Computed values

According to DFT (r2SCAN), CuZr in No. 63 ((100) plane strained biaxially by -3%) has a maximum distance from Cu to its first-shell neighbors of 3.382 Å and a perpendicular strain ε⊥ along the (100) normal of 4.494 %.
According to DFT-PBEsol, CuCo₂InO₄ in No. 12 ((001) plane strained biaxially by -1%) has a maximum distance from Cu to its first-shell neighbors of 2.016 Å and a perpendicular strain ε⊥ along the (001) normal of 0.936 %.
According to DFT (r2SCAN), Cu₅NiSn₂ in No. 25 (+1.2% strain applied along the [001] axis) has a maximum distance from Cu to its first-shell neighbors of 3.016 Å and an average strain perpendicular to the loading direction of -0.392 %.
According to DFT-PBEsol, CuSn3 in C2/m (at 6 GPa) has a maximum distance from Cu to its first-shell neighbors of 2.634 Å and a relative volume change of -7.488 %.